Formula, Functional, Remark, Result
R-3m CdCl2 (0001)/Fm-3m Tl2PtCl6 (111) interface, r2SCAN+rVV10, -, ideal work of separation 0.219 J/m²; minimum distance across the interface d_min 3.33 Å; interface dipole -0.162 eV
I4/mmm TiAl3 (001)/Fm-3m CdO (100) interface, r2SCAN+rVV10, this method failed a lab check: work of separation, ideal work of separation 2.76 J/m²
Fm-3m TiN (100)/P4/mmm FeNi (101) interface, r2SCAN+rVV10, -, ideal work of separation 2.49 J/m²; minimum distance across the interface d_min 2.01 Å; ΔΦ (film relative to the substrate) -2.15 eV
P4_2/mnm ZnF2 (101)/R-3 ZnPtF6 (01-12) interface, r2SCAN+rVV10, -, ideal work of separation 0.792 J/m²; minimum distance across the interface d_min 1.99 Å; interface dipole -1.07 eV
I-42d ZnCN2 (110)/I-42d CuGaSe2 (101) interface, r2SCAN+rVV10, -, ideal work of separation 0.852 J/m²; minimum distance across the interface d_min 2.02 Å; interface dipole -0.324 eV
Fm-3m Rh(100) on I4/mmm Y2BiO2(001), r2SCAN+rVV10, -, ideal work of separation 3.70 J/m²; minimum distance across the interface d_min 3.11 Å; ΔΦ (film relative to the substrate) 1.12 eV
"P4_2/mnm TiO2 (100)/Pnma PbCl2 (001) interface, fit 3", r2SCAN+rVV10, -, ideal work of separation 0.343 J/m²; minimum distance across the interface d_min 2.65 Å; interface dipole 0.600 eV
Zr (0001) coating on BaO-terminated BaZrO3 (001), r2SCAN+rVV10, this method failed a lab check: a work of adhesion's change between two substrates, ideal work of separation 1.42 J/m²; work of adhesion (capped at twice the metal surface energy) 1.42 J/m²; contact angle θ 106 deg
Fm-3m NaF (100)/Fd-3m Y2Ti2O7 (100) interface, r2SCAN+rVV10, -, ideal work of separation 0.444 J/m²; minimum distance across the interface d_min 2.12 Å; interface dipole -1.47 eV
Fm-3m CaS (100)/R-3m CaCN2 (01-12) interface, r2SCAN+rVV10, -, ideal work of separation 0.515 J/m²; minimum distance across the interface d_min 2.55 Å; interface dipole 0.476 eV
Fm-3m NaCl(100) on I4/mmm SrO2(001), r2SCAN+rVV10, -, ideal work of separation 0.281 J/m²; minimum distance across the interface d_min 2.63 Å; interface dipole 0.352 eV
Fm-3m KF (100)/Pa-3 SrN2O6 (100) interface, r2SCAN+rVV10, -, ideal work of separation 0.171 J/m²; minimum distance across the interface d_min 2.99 Å; interface dipole 0.0352 eV